Calculated properties

Compound; System; Theory; Remark; Result
H2/(2×2)-O/Ru(0001) with a quarter monolayer of hcp-site O; coverage 0.99 per nm², intact; r2SCAN+rVV10; "not checked against measurements; partly dissociated, with a bond stretched by over 18%"; binding energy to the surface (negative if bound) -0.70 eV
iPrOH adsorbed on hydroxylated rutile SnO2(110), with 4.7 terminal OH and 4.7 bridging OH per nm²; coverage 0.78 per nm², intact; rev-vdW-DF2//r2SCAN+rVV10; "not checked against measurements; depends on the slab's thickness"; binding energy to the surface (negative if bound) -0.76 eV
Al(CH3)3 adsorbate on the Al3Sc(111) slab with mixed Al–Sc termination and a pre-existing Al adlayer of 16.4 atoms/nm²; 1.16 nm² cell; r2SCAN+rVV10//rev-vdW-DF2; "the same calculation in rev-vdW-DF2 missed its lab check on clean surfaces; the surface itself rearranges; an adsorbed state may be short-lived"; "ΔE_ads (negative for stable adsorption) -1.17 eV; adsorption energy relative to that on the clean surface (positive = destabilized) -0.02 eV"
SiF2 adsorbed on the (110) facet of Mo3Si with Si as the terminating layer; -; rev-vdW-DF2; this method missed its lab check; "ΔE_ads (negative for stable adsorption) -1.95 eV; formation energy (gas-phase references: HF, SiH4, H2) -3.04 eV"